According to r2SCAN ΔSCF on HSE06+D3(BJ) geometries, an S atom (bonded to 3 Mo at 2.35 to 2.37 Å; 3.1 Å from the defect's centre; 1.5 Å into the monolayer MoS2 from the other interface) at an S vacancy (charge -2; spin moment 2 μB; 1.5 Å into the monolayer MoS2 from the interface) in a stack of monolayer MoS2 capped with amorphous HfO2 (remark: atoms' shifts narrowly missed their lab check; one small model of the interface; the mean of any spin-split line) has a S 2p core-level shift relative to the same atom in the defect-free structure of -0.87 eV.